DFT results

- dissociative ionization of gaseous GaCl2 into GaCl + Cl⁺ + 2 e⁻ by electron impact: B2GP-PLYP-D3(BJ)//ωB97X-D3(BJ) (remark: not checked against measurements) minimum energy thermochemically required for the reaction at 0 K 14.89 eV
- B2 ScRu, (001) top surface, current in that plane and perpendicular to [100], single crystal with fully diffuse surfaces: r2SCAN + a Boltzmann size-effect model (remark: not checked against measurements; its bulk resistivity comes from a calculation that missed its lab check) electrical resistivity as a 5 nm thin film at 295 K 10.2 micro-ohm cm, electrical resistivity as a 10 nm thin film at 295 K 8.54 micro-ohm cm, electrical resistivity as a 20 nm thin film at 295 K 7.62 micro-ohm cm
- gas-phase reaction BH2(NCO) → BH2 + NCO: PBE0-D3(BJ) r(B-N), leaving ligand, reactant geometry 1.404 Å, total Wiberg-Mayer bond order to the leaving ligand 1.19, relaxed force constant of the bond that breaks 525 N/m, Σq_Bader over the atoms of the leaving ligand, reactant state -0.79 e, De (frozen fragment geometries) 598 kJ/mol
- 10-cation-layer free-standing (11-20) slab of hexagonal wurtzite AlN (P63mc), in-plane lattice relaxed, with areas as cut, bare: one-shot HSE06 on r2SCAN+rVV10 orbitals and geometries (remark: not checked against measurements; the k-mesh can miss a band edge) bulk-referenced electron affinity (average of the two surfaces) 1.20 eV